Simulation summary

[r²SCAN] hexagonal molybdenum ditelluride (MoTe2) (P-6m2), Mo_Te^0 (site 2 of 4), cell size N_atoms = 48: calculated E_gap (HOMO-LUMO) = 0.000 eV
[RS-DDH] TlSnCl3 (R-3), In substituting for Sn, 1 in 6: calculated E_gap (HOMO-LUMO) = 1.868 eV, M_tot per cell = 1 μB, largest local magnetic moment (spin contribution) = 0.449 μB
[DD-RSH-CAM] tetragonal ordered In0.25Al0.75P0.5As0.5 (P-4m2), Be_Al (next to 2 As and 2 P), 1 of 12 replaced: calculated E_gap (HOMO-LUMO) = 0.000 eV
[DD-r2SCANH] trigonal ordered Ga0.625Al0.375Te0.375Se0.625 (P3m1), Fe_Ga (site 4 of 5), 1 of 15 replaced: calculated E_gap (HOMO-LUMO) = 0.647 eV, M_tot per cell = 5 μB, largest local magnetic moment (spin contribution) = 3.783 μB
[DD-r2SCANH] triclinic Bi2 Cl7 Tl1 (P-1), V_Cl^0 (site 2 of 7), cell size N_atoms = 40: calculated E_gap (HOMO-LUMO) = 2.689 eV, M_tot per cell = 1 μB, largest local magnetic moment (spin contribution) = 0.390 μB
[r²SCAN] trigonal Cs1 H1 Na1 P1 (P3m1), Ge_P, Ge doping level: 25% (remark: doubtful: the cells may differ in a second way, such as a distortion that only some of them made, so their differences needn't come from the stated change): calculated E_gap (HOMO-LUMO) = 0.176 eV
[vdW-DF3-opt2] monoclinic Pb1 S1 Se1 Sn1 (P2/m), Ga_Pb (next to 4 S and 2 Se), 1 of 8 replaced: calculated E_gap (HOMO-LUMO) = 0.000 eV
[HSE06] SnSiGe2 (C222), neutral Sn vacancy (site 2 of 2), 24-atom cell: calculated E_gap (HOMO-LUMO) = 0.000 eV